## O/Ni(111) adlayer system with atomic O, 0.85 nm² cell
optB88-vdW//rev-vdW-DF2 results
remark: not checked against measurements; the surface itself rearranges
mean formation energy per adsorbate (14.2 per nm², against O2(g)): -1.62 eV

## adlayer of WCp on Si-terminated tetragonal WSi2(112), 1.24 nm² cell
optB88-vdW//rev-vdW-DF2 results
remark: not checked against measurements
mean formation energy per adsorbate (0.8 per nm², against W(s), CH4(g) and H2(g)): 3.91 eV
mean formation energy per adsorbate (1.6 per nm², against W(s), CH4(g) and H2(g)): 3.92 eV
mean formation energy per adsorbate (2.4 per nm², against W(s), CH4(g) and H2(g)): 3.96 eV
mean formation energy per adsorbate (3.2 per nm², against W(s), CH4(g) and H2(g)): 3.98 eV
mean formation energy per adsorbate (4.0 per nm², against W(s), CH4(g) and H2(g)): 4.54 eV